DFT results

silicon nitride wet-etch step in which water, aided by HF, cleaves the Si-N bond of the model cluster Si(NHSiH3)3-NH2 in aqueous solution, 3 further explicit waters, etchant at 1 mol/L, an alternative to the lowest path found, associative path by ωB97M-V/SMD//B3LYP-D4 (remark: this method missed its lab check; ωB97M-V's Si-N barriers are far below those from measured etch rates) → Gibbs free energy barrier at 25 °C (largest rise from the reactants or any preceding minimum) 87.4 kJ mol⁻¹
the aqueous cleavage of the Si-H bond of Si(SiH3)(CH3)(OH)-H (a cluster model of silicon with carbon) by water, 3 further explicit waters, in pure water, an alternative to the lowest path found, associative path by DLPNO-CCSD(T)/CBS//B3LYP-D4 plus ωB97M-V/SMD solvation (remark: this method missed its lab check) → Gibbs free energy barrier at 25 °C (largest rise from the reactants or any preceding minimum) 134.5 kJ mol⁻¹
silicon nitride wet-etch step in which aqueous HF with HCl breaks the Si-N bond of the model cluster Si(NH2)2(OH)-NHSiH3, 3 further explicit waters, etchant at 1 mol/L, its parts already together, an alternative to the lowest path found, associative path by LC-ωPBE-D3(BJ)/SMD//B3LYP-D4 (remark: this method missed its lab check; the vibrations don't confirm a saddle; ωB97M-V's Si-N barriers are far below those from measured etch rates) → Gibbs free energy barrier at 25 °C (largest rise from the reactants or any preceding minimum) 42.3 kJ mol⁻¹
splitting of the Zn(OH)(H2O)2-OZn(OH)(H2O)2 cluster at its Zn-O linkage by OH⁻ in aqueous medium (model for IGZO, ITO and other In, Ga, Zn or Sn oxides), 3 further explicit waters, etchant at 1 mol/L, hydrolysis by ωB97M-V/SMD//B3LYP-D4 (remark: this method missed its lab check; the metal has fewer neighbors than in many solids, so may react far more easily than its film; the metal may hold too few waters; ωB97M-V's barriers on metals are below measured ones; forms with a further bridge, which can be much lower, were left out) → Gibbs free energy barrier at 25 °C (largest rise from the reactants or any preceding minimum) 42.0 kJ mol⁻¹, per-bond log10 TST rate (rate in s⁻¹) for 1 M etchant at T = 25 °C 5.4
the aqueous cleavage of the Si-N bond of Si(NH2)F2-NHSiH3 (a cluster model of silicon nitride) by water, 3 further explicit waters, in pure water, an alternative to the lowest path found, associative path by LC-ωPBE-D3(BJ)/SMD//B3LYP-D4 (remark: this method missed its lab check; the vibrations don't confirm a saddle; ωB97M-V's Si-N barriers are far below those from measured etch rates) → Gibbs free energy barrier at 25 °C (largest rise from the reactants or any preceding minimum) 68.5 kJ mol⁻¹
breaking of the germanium–germanium bond in Ge(SiH3)2(OH)-GeH3 (a molecular model of SiGe) by the OH⁻ ion in water, 3 further explicit waters, etchant at 1 mol/L, associative path by LC-ωPBE-D3(BJ)/SMD//B3LYP-D4 (remark: this method missed its lab check; ωB97M-V's barriers for Ge and SiGe are far above those from measured etch rates) → Gibbs free energy barrier at 25 °C (largest rise from the reactants or any preceding minimum) 110.8 kJ mol⁻¹, per-bond log10 TST rate (rate in s⁻¹) for 1 M etchant at T = 25 °C -6.6
splitting of the germanium–hydrogen bond of Ge(GeH3)2(SiH3)–H (a cluster mimicking SiGe) by solvent water, 3 further explicit waters, in pure water, direct path with no adduct by ωB97M-V/SMD//B3LYP-D4 (remark: this method missed its lab check; ωB97M-V's barriers for Ge and SiGe are far above those from measured etch rates) → Gibbs free energy barrier at 25 °C (largest rise from the reactants or any preceding minimum) 195.3 kJ mol⁻¹, per-bond log10 TST rate (rate in s⁻¹) in water alone at T = 25 °C -21.4
aqueous Ge-S scission with HF as the etching species (GeH2(OH)-SGeH3 cluster for GeS2), 3 further explicit waters, etchant at 1 mol/L, an alternative to the lowest path found, associative path by ωB97M-V/C-PCM//B3LYP-D4 (remark: this method missed its lab check) → Gibbs free energy barrier at 25 °C (largest rise from the reactants or any preceding minimum) 72.7 kJ mol⁻¹
H2PO4⁻-mediated Si–O bond scission in the SiO2 model cluster Si(OSiH3)(OH)2-OSiH3 in water, 3 further explicit waters, etchant at 1 mol/L, associative path by r2SCAN-D4/SMD//B3LYP-D4 (remark: this method missed its lab check) → Gibbs free energy barrier at 25 °C (largest rise from the reactants or any preceding minimum) 46.3 kJ mol⁻¹, per-bond log10 TST rate (rate in s⁻¹) for 1 M etchant at T = 25 °C 4.7
H2NCH2CH2NH2-assisted aqueous reaction Si(NH2)2F-NHSiH3 + H2O (Si–N cleavage, silicon nitride cluster model), 3 further explicit waters, etchant at 1 mol/L, an alternative to the lowest path found, associative path by ωB97M-V/SMD//B3LYP-D4 (remark: this method missed its lab check; ωB97M-V's Si-N barriers are far below those from measured etch rates) → Gibbs free energy barrier at 25 °C (largest rise from the reactants or any preceding minimum) 59.2 kJ mol⁻¹
the aqueous cleavage of the Si-Si bond of SiF-Si under the dimer of a nine-atom cage cut from Si(100) and capped with H (a cluster model of silicon) by HF2⁻, 3 further explicit waters, etchant at 1 mol/L, associative path by r2SCAN-D4/SMD//B3LYP-D4 (remark: this method missed its lab check; rough, as its top isn't a saddle; B3LYP-D4 and ωB97M-V disagree, so the saddle may be misplaced) → Gibbs free energy barrier at 25 °C (largest rise from the reactants or any preceding minimum) 70.0 kJ mol⁻¹, per-bond log10 TST rate (rate in s⁻¹) for 1 M etchant at T = 25 °C 0.5
aqueous cleavage of the Si-As bond of Si(OH)3-AsH2 (a cluster model of arsenic-doped silicon) by HF, 3 further explicit waters, etchant at 1 mol/L, associative path by r2SCAN-D4/SMD//B3LYP-D4 (remark: this method missed its lab check) → Gibbs free energy barrier at 25 °C (largest rise from the reactants or any preceding minimum) 53.9 kJ mol⁻¹, per-bond log10 TST rate (rate in s⁻¹) for 1 M etchant at T = 25 °C 3.3